Task: estimate the r2SCAN result for O vacancy with added F near the amorphous SiO2/amorphous InGaZnO4 interface (model 2) (1.7 Å into the amorphous SiO2 from interface 1) (remark: one site in one model; includes a wider rearrangement of the stack; a nearby site is lower; a lower state of another sort isn't counted; not checked against measurements).
Answer: fluorine binding energy with respect to interstitial F 5.4 Å into amorphous SiO2 (positive = bound), Fermi level at the valence-band maximum of amorphous InGaZnO4 3.32 eV and EB, positive when bound, relative to interstitial F 5.4 Å deep in amorphous SiO2, EF at the centre of the amorphous InGaZnO4 gap 4.08 eV